Simulation summary

compound  space group  case  functional  computed bandgap energy [eV]  lab value
(100)-oriented tetragonal ScAlGe surface  #129  3.9 Å film  hybrid DFT (HSE06)  0.00  -
rhombohedral TiP<sub>2</sub>S<sub>6</sub>  #146  -  HSE06+D3  2.26  -
wolframite-type ScTaO4  P2/c  -  MS2  4.39  -
rhombohedral Ti<sub>2</sub>V<sub>3</sub>Ir  #166  -  hybrid DFT (HSE06)  0.00  -
(001)-oriented monoclinic IrNi<sub>3</sub>B<sub>2</sub> surface  #12  12.0 Å film  r2SCAN+rVV10  0.00  -
Au5CuBi4  I4  -  DFT (r2SCAN)  0.00  -
MgAgBi  P4/nmm  -  HISS  0.00  -
(110)-oriented tetragonal MnCoGa surface  #107  6.3 Å film  HSEsol  0.00  -
RuTlF6  R-3m  (11-20) surface, 3.8 Å film  hybrid DFT (HSE06)  2.96  -
(100)-oriented orthorhombic ordered Mg<sub>0.4</sub>Hg<sub>0.2</sub>Zn<sub>0.4</sub>Te surface  #44  4.4 Å film  HISS  3.28  -
(110)-oriented tetragonal Cs<sub>3</sub>Au<sub>2</sub>Br surface  #123  8.9 Å film  DFT (PBEsol)  1.97  -
(001)-oriented orthorhombic Hf<sub>3</sub>CoGe<sub>2</sub> surface  #62  5.1 Å film  DFT (r2SCAN)  0.00  -
monoclinic ZrTaC<sub>2</sub>  #12  -  DFT (PBEsol)  0.00  -
monoclinic Hf<sub>2</sub>TaS<sub>4</sub>Se<sub>2</sub>  #12  -  HSE06+D3(BJ)  0.00  -
(100)-oriented tetragonal SrPd<sub>2</sub>InSi surface  #129  6.5 Å film  DFT (r2SCAN)  0.00  -
(110)-oriented tetragonal ordered TiIn<sub>0.8</sub>Al<sub>0.2</sub> surface  #123  8.3 Å film  r2SCAN+rVV10  0.00  -
(110)-oriented tetragonal CaY<sub>2</sub>Ru surface  #123  4.8 Å film  r2SCAN+rVV10  0.00  -
Mg2Zn2Se3Te  Cm  (010) surface, 10.4 Å film  DFT (PBEsol)  2.11  -
orthorhombic CaScInO<sub>4</sub>  #36  -  PBE0-1/3  6.63  -
(001)-oriented monoclinic FrVTe<sub>2</sub> surface  #15  5.6 Å film  HISS  1.41  -
(110)-oriented tetragonal Sc<sub>4</sub>AgZn surface  #123  6.9 Å film  r2SCAN+rVV10  0.00  -
(11-20)-oriented trigonal RaCoO<sub>6</sub>At surface  #149  10.4 Å film  hybrid DFT (HSE06)  2.05  -
tetragonal CdIn<sub>2</sub>SnP<sub>4</sub>  #121  -  hybrid DFT (HSE06)  1.28  -
InGaSb2  Pmn21  (010) surface, 18.0 Å film  HSEsol  0.78  bulk Ga0.5In0.5Sb (alloy, F-43m): band gap = 0.43 eV